DFT results

When one triplet O2 molecule in TiSi2O6 (amorphous) is calculated with transition-state theory on rev-vdW-DF2 on r2SCAN+rVV10 geometries (remark: not checked against measurements; a learned potential made the glass; the search can miss sites where the gas takes an electron or reacts; uncertain by an order of magnitude or more; a real film may be far more permeable), the log10 of the permeation coefficient in mol/(m·s·Pa) (low-pressure limit, 25 °C, median of 5 cells) is -30.7, the log10 of the permeation coefficient in mol/(m·s·Pa) (low-pressure limit, 200 °C, median of 5 cells) is -25.0, the log10 of the permeation coefficient in mol/(m·s·Pa) (low-pressure limit, 400 °C, median of 5 cells) is -22.1 and the log10 of the permeation coefficient in mol/(m·s·Pa) (low-pressure limit, 900 °C, median of 5 cells) is -19.0.
When one N2 molecule in GeSe (amorphous) is calculated with transition-state theory on r2SCAN+rVV10 (remark: not checked against measurements; a learned potential made the glass; uncertain by an order of magnitude or more; a real film may be far more permeable; in some cells a lower path may be missing, or the top is approximate, as no saddle converged, or the barrier is only a lower bound for its path), the log10 of the permeation coefficient in mol/(m·s·Pa) (low-pressure limit, 25 °C, median of 5 cells) is -40.8, the log10 of the permeation coefficient in mol/(m·s·Pa) (low-pressure limit, 200 °C, median of 5 cells) is -31.3 and the log10 of the permeation coefficient in mol/(m·s·Pa) (low-pressure limit, 400 °C, median of 5 cells) is -26.4.
We ran transition-state theory on rev-vdW-DF2 on r2SCAN+rVV10 geometries on one H2O molecule in GeSe2 (amorphous) (remark: not checked against measurements; a learned potential made the glass; uncertain by an order of magnitude or more; a real film may be far more permeable; in some cells a lower path may be missing, or the top is approximate, as no saddle converged, or one of the path's saddles is unconfirmed, so the barrier may be too low) and found that its log10 of the permeation coefficient in mol/(m·s·Pa) (low-pressure limit, 200 °C, median of 5 cells) is -15.9 and its log10 of the permeation coefficient in mol/(m·s·Pa) (low-pressure limit, 400 °C, median of 5 cells) is -15.4.